bare Rh(111), band of the bend of SiH bonded to three Rh (2 modes per cell) at the reacting site before the step SiH3* → SiH2* + H* (earlier: SiH4 dissociates at its bond to H), 1.0 nm² cell | rev-vdW-DF2 (remark: such values missed their lab check in r2SCAN+rVV10; two H had left the Si atom beforehand, which the equation doesn't show) | intensity-weighted band center in the harmonic approximation: 492 1/cm
p(2×2)-O on Ru(0001) at a quarter monolayer in hcp hollows, band of the antisymmetric deformation of CH3 bonded to N (the lower in wavenumber of 2 such; one mode per cell) at the reacting site after the step Ti(NMe2)4 → Ti(NMe2)3* + NMe2*, 1.0 nm² cell | DFT-PBEsol (remark: such values missed their lab check in r2SCAN+rVV10; the product may have lower forms) | vibrational frequency in the harmonic approximation: 1271 1/cm
C-type Y2O3, nearest-neighbor N(O)–Al(Y) pair, charge +3, C1 symmetry, local vibrational mode: the 5th highest of 6 | DFT-r2SCAN (remark: its lab check passed, but had no case like this) | vibrational frequency in the harmonic approximation: 658 1/cm | harmonic frequency ω with nitrogen-15 substituted for the defect's nitrogen-14 atom: 650 1/cm
hydroxylated α-cristobalite SiO2(101) (single silanols, 4.9 OH/nm²), band of the bend of CH bonded to two C and Hf (the 6th highest in wavenumber of 7 such; one mode per cell) at the reacting site after the step O-H* + Hf(MeCp)2Me(OMe) → O-Hf(MeCp)Me(OMe)* + MeCpH, 1.6 nm² cell | r²SCAN+rVV10 (remark: such values missed their lab check in r2SCAN+rVV10; the product may have lower forms) | vibrational frequency in the harmonic approximation: 868 1/cm | harmonic frequency with H replaced by D: 694 1/cm
sapphire (Al2O3), nearest-neighbor O(i)–Y(Al) pair, charge 0, C1 symmetry, local vibrational mode: the highest of 2, mainly a stretch of O-O | PBEsol at r²SCAN's lattice (remark: its lab check passed, but had no case like this) | vibrational frequency in the harmonic approximation: 1074 1/cm
β-Si3N4(0001) with 6.0 NH2/nm² and 6.0 NH/nm², band of the scissor of CH2 bonded to C and Ru (mixed with the antisymmetric deformation of CH3 bonded to C; 2 modes per cell) at the reacting site after the step Ru(dmbd)(CO)3 → Ru(dmbd)(CO)2* + CO (dmbd = 2,3-dimethylbutadiene), 1.5 nm² cell | rev-vdW-DF2 (remark: such values missed their lab check in r2SCAN+rVV10; the product may have lower forms) | intensity-weighted band center in the harmonic approximation: 1445 1/cm
2H-MoS2 (space group P63/mmc, no. 194), nearest-neighbor V(S)–N(S) pair, 2H polytype, at the measured lattice, charge -1, C3v symmetry, local vibrational mode: the 2nd highest of 2 | DFT-r2SCAN (remark: may lie within the host's longitudinal optical band) | vibrational frequency in the harmonic approximation: 487 1/cm
Si(100)-(2×1), with one H on each dimer atom, band of the C-C stretch of CH3 bonded to C (the 3rd highest in wavenumber of 3 such; 2 modes per cell) at the reacting site after the step Si-H* + Mo(NtBu)2(NMe2)2 → Si-Mo(NtBu)2(NMe2)* + HNMe2, 1.2 nm² cell | rev-vdW-DF2 (remark: the product may have lower forms) | intensity-weighted band center in the harmonic approximation: 793 1/cm
wurtzite GaN (space group P63mc), B on Ga's site next to Mn on Ga's site, charge 0, C1 symmetry, local vibrational mode: the 3rd highest of 9 | RPBE at r²SCAN's lattice (remark: may lie within the host's longitudinal optical band) | vibrational frequency in the harmonic approximation: 745 1/cm
bixbyite In2O3 (space group Ia-3, no. 206), nearest-neighbor Ti(In)–C(O) pair, charge +1, C1 symmetry, local vibrational mode: the highest of 2 | HSE06 at r²SCAN's lattice (remark: its lab check passed, but had no case like this) | vibrational frequency in the harmonic approximation: 871 1/cm
GaP, nearest-neighbor N(P)–Mg(Ga) pair, charge -1, C3v symmetry, local vibrational mode: the highest of 3, 2-fold degenerate | PBEsol at r²SCAN's lattice | vibrational wavenumber in the harmonic approximation using a cell with 64 sites and a single k point: 507 1/cm
C (space group Fd-3m, no. 227), nearest-neighbor C(i)–Si(C) pair, charge +1, C1 but nearly Cs symmetry, local vibrational mode: the 3rd highest of 3, mostly of atoms other than the defect's C | DFT-r2SCAN | vibrational frequency in the harmonic approximation: 1460 1/cm | harmonic LVM frequency (defect carbon as ¹³C instead of ¹²C): 1459 1/cm
(0001)-oriented SiC (4H polytype) with one OH bonded to each uppermost silicon atom, band of the torsion of OH bonded to Si (one mode per cell) at the reacting site after the step O-H* + Hf(NMe2)4 → O-Hf(NMe2)3* + HNMe2, 1.0 nm² cell | rev-vdW-DF2 (remark: an idealized termination; the product may have lower forms) | vibrational frequency in the harmonic approximation: 1020 1/cm
OH-terminated amorphous InGaZnO4 (6.9 OH nm⁻²), band of the antisymmetric deformation of SiH3 bonded to O (the lower in wavenumber of 2 such; one mode per cell) at the reacting site before the step O-SiH3* + H2O → O-SiH2(OH)* + H2 (earlier: SiH3(NiPr2) binds at O-H and loses NiPr2 as HNiPr2), 1.2 nm² cell | rev-vdW-DF2 (remark: such values missed their lab check in r2SCAN+rVV10; one small patch, and a learned potential made the glass) | vibrational frequency in the harmonic approximation: 910 1/cm
(10-10) surface of AlN with one OH group bonded to each outermost aluminum and one hydrogen atom to each outermost nitrogen, gain peak (mostly the rock of CH3 bonded to N; the lower in wavenumber of 2 such) in the infrared difference spectrum (after less before, reacting groups only, field normal to the surface, 20 cm-1 line width) of the step O-H* + Hf(NMe2)4 → O-Hf(NMe2)3* + HNMe2, 0.9 nm² cell | r²SCAN+rVV10 (remark: noisy force constants; the product may have lower forms) | vibrational frequency in the harmonic approximation: 1079 1/cm
clean InP(110), band of the torsion of CH3 bonded to N (mixed with the skeletal bend at N bonded to two C and In; skeletal bend at In bonded to N and three P; one mode per cell) at the reacting site after the step SiMe3(NMe2) → SiMe3* + NMe2*, 1.5 nm² cell | DFT-PBEsol (remark: the product may have lower forms) | vibrational frequency in the harmonic approximation: 289 1/cm